the reaction MoO2I2(g) + 2 N2H4(g) → Mo(s) + 2 H2(g) + I2(g) + 2 N2(g) + 2 H2O(g) was studied in r2SCAN+rVV10//rev-vdW-DF2 (remark: this method missed its lab check, putting depositions too far uphill), where its electronic reaction energy equals 0.38 eV, its reaction free energy with each gas at 1 bar (200 °C) equals -2.67 eV, its reaction free energy with each gas at 1 bar (300 °C) equals -3.18 eV and its reaction free energy with each gas at 1 bar (400 °C) equals -3.69 eV.

Within PBEsol on HSE06 geometries, Lu on Hf's site next to Nb on Hf's site in monoclinic HfO2 [P21/c] (charge -1, spin 1/2, about C1 symmetry, nucleus: Hf with 7 O at 2.04 to 2.24 Å, 3.41 Å from the atom with the most spin) is found to have a net spin on the atom (in its Voronoi cell) of 0.010 electrons.

Within BEEF-vdW on rescaled rev-vdW-DF2 geometries, Nb-doped Al(111) (one substitutional Nb in the topmost layer) (remark: the same calculation in rev-vdW-DF2 missed its lab check on pure metals) is found to have a substitution energy (Nb taken from solid Nb, Al returned to solid Al) of -0.44 eV and a segregation energy (from the like site 4.7 Å deep, negative if this site is favored) of 0.75 eV.

A Si dangling bond (backed by three Si, a centre of the Pb family) with B in place of the Si near the interface of SiO₂ on Si₀.₇₅Ge₀.₂₅(110) with the in-plane lattice parameter of the Si₀.₇₅Ge₀.₂₅ fixed to that of Si (in the Si₀.₇₅Ge₀.₂₅, 0.8 Å away from interface 2) was studied in r²SCAN (remark: one site in one model; one charge is only metastable; the same calculation in HSE06 missed its lab check), where its transition level above valence band of Si0.75Ge0.25 (0/-1) equals 0.61 eV.

The S_Si-Au_Si complex in c-silicon (lowest formation energy configuration for each q) was studied in HSE06 (remark: the spin is unsure), where its relaxation volume (charge +1, Fermi level at the valence band top) equals 3.3 Å³, its relaxation volume (charge +1, Fermi level at the conduction band bottom) equals 0.4 Å³, its slope of the formation energy with tensile biaxial strain in the (001) plane (charge +1, Fermi level at the valence band top) equals -25 meV/%, its slope of the formation energy with tensile strain under uniaxial stress along [110] (charge +1, Fermi level at the valence band top, minimum over orientations) equals -42 meV/% and its slope of the formation energy with tensile strain under uniaxial stress along [110] (charge +1, Fermi level at the valence band top, maximum over orientations) equals 18 meV/%.

A C atom (in CHO2; bonded to H and 2 O) of reacted HCOOH (split into CHO2 (on Ga) and H (on N)) on pristine GaN(101̄0) (1.01 nm⁻² coverage) was studied in r2SCAN on r2SCAN+rVV10 geometries (remark: other products may be lower; less sure, as electrons probably drifted into a level that the hole pulls down), where its Bader charge of C (with the core hole, counting its charge) equals 0.47 e and its adsorbate's gain of Bader electrons with the core hole (which overstates the charge transfer) equals 0.53.

The band of the skeletal bend at C bonded to three C and Hf (mixed with the skeletal bend at Hf bonded to six C and two O; skeletal bend at CH bonded to two C and Hf; the lower in wavenumber of 2 such; one mode per cell) at the reacting site after the step O-H* + Hf(MeCp)2Me(OMe) → O-Hf(MeCp)Me(OMe)* + MeCpH on α-cristobalite SiO2(101) with 4.9 single silanols per nm² (1.6 nm² cell) was studied in PBEsol (remark: such values missed their lab check in r2SCAN+rVV10; the product may have lower forms), where its harmonic wavenumber equals 321 cm-1.

Within HSE06 on r2SCAN geometries, an In atom (bonded to 4 O; 2.97 Å from the defect) at an O vacancy (charge +2; the missing O was bonded to 2 In and 1 Ga; nearest metals Ga at 2.0 Å, In at 2.5 Å, In at 3.0 Å, In at 3.2 Å and Ga at 3.4 Å) in amorphous In-Ga-O with In:Ga = 3:1 (remark: such values missed their lab check, which had only other elements; a learned potential made the glass; includes a lasting rearrangement of the glass) is found to have a quadrupole coupling C_Q of ¹¹⁵In of -259 MHz.

Rh_C in cubic diamond (carbon) (spin-polarized, total moment 0 μB at charge state +1 and 1 μB at charge state 0) was studied in HISS (remark: this method missed its lab check), where its transition level above valence band (+1/0) equals 3.16 eV and its transition level below conduction band (+1/0) equals 2.86 eV.

Within ωB97X-D3(BJ), the post-reaction complex for the gas-phase ligand metathesis W(CH₃)₂F₄ + Al(CH₃)₃ → W(CH₃)₃F₃ + Al(CH₃)₂F (spin-zero state) is found to have a Al-F distance (bond that the reaction forms) of 1.81 Å and a Al-F Mayer bond order (bond that the reaction forms) of 0.59.

MoSe₂ (2H polytype, P63/mmc) containing 6.7×10²⁰ I atoms per cm³ on 2.08% of its Se lattice sites (neutral dopants periodically arranged in the layered bulk, cell fixed to the undoped r2SCAN+rVV10 one, spin-orbit interaction omitted) was studied in LAK on r2SCAN+rVV10 geometries (remark: not checked against measurements; its carriers are neither clearly free nor bound; the conduction band edge is ill-defined), where its shift on doping of the lowest level into which the conduction band edge splits (majority spin) equals -0.230 eV, its spectral weight of the lowest level into which the conduction band edge splits (majority spin) equals 31 %, its shift on doping of the second-lowest level into which the conduction band edge splits (majority spin) equals -0.012 eV and its spectral weight of the second-lowest level into which the conduction band edge splits (majority spin) equals 61 %.

Within rev-vdW-DF2 on r2SCAN+rVV10 geometries, one Ne atom on defective freestanding ML 1H-WSe₂ (single Se vacancy in the top plane) (remark: r2SCAN+rVV10 missed its lab check on the few such cases measured; bonds of the sheet break open; new bonds form within the sheet; partly strain, at r2SCAN+rVV10's lattice constant) is found to have an energy relative to the free gas (at the transition state for passing through) of 6.93 eV, a barrier to pass through the sheet from its physisorption well on the upper side of 6.99 eV and a barrier from its well within the opening to the highest point of its way through of 4.09 eV.

breakdown of CH₂CNCCH already adsorbed on Co/Si-terminated CoSi₂(110) into CHCN* and CH₂C* was studied in harmonic transition-state theory on RPBE//rev-vdW-DF2 (remark: the barrier may be far too high, as the path may not begin at the reactant's lowest pose), where its log10 of the forward rate constant in s⁻¹ (200 °C) equals 1.3, its log10 of the forward rate constant in s⁻¹ (300 °C) equals 3.5, its log10 of the forward rate constant in s⁻¹ (400 °C) equals 5.1, its log10 of the backward rate constant in s⁻¹ (300 °C, per site at unit coverages) equals 3.3 and its log10 of the reaction probability per collision from the gas (300 °C) equals 0.0.

Within HSE06-D3(BJ)//r2SCAN+rVV10 with a CCSD(T) cluster correction, the etch step (*N)2SiF2 + H2O(g) → (*N)SiF2(OH) + *NH (H2O breaking the Si-N back bond; once the site has reacted with 1 HF; the site also has a dative bond to *NH2) on F/NH-terminated β-Si₃N₄(0001) (6.0 F/nm², 6.0 NH/nm²) (1.50 nm² slab model) (remark: not checked against measurements) is found to have an adsorption energy before reaction (negative if bound) of -0.37 eV.

An ordered monolayer of the silanetriol C8H20O3Si (O-H* + R-Si(OH)3 → O-Si(OH)2R* + H2O, R = octyl) on hydroxyl-covered m-ZrO₂(1̄11) bearing 4.5 bridging OH/nm² (Γ = 2.25 molecules nm⁻², 1/cell) was studied in optB88-vdW on rev-vdW-DF2 geometries (remark: not checked against measurements; the silanes aren't cross-linked; protons moved, so the layer isn't quite the equation's product; includes a rearrangement of the surface), where its reaction energy per molecule (from the uncoated surface and the gas, negative if favourable) equals -2.31 eV.

Within DD-RSH-CAM, Ru_Al in luzonite Ga₀.₇₅Al₀.₂₅As [P4̄3m] (ordered phase of the alloy) is found to have a distance from the Ru atom to its nearest neighbour, As (charge +1) of 2.36 Å, a displacement of the Ru atom from the lattice site (charge +1) of 0.01 Å, a distance from the Ru atom to its nearest neighbour, As (charge 0) of 2.38 Å, a displacement of the Ru atom from the lattice site (charge 0) of 0.12 Å, a distance from the Ru atom to its nearest neighbour, As (charge -1) of 2.41 Å and a displacement of the Ru atom from the lattice site (charge -1) of 0.01 Å.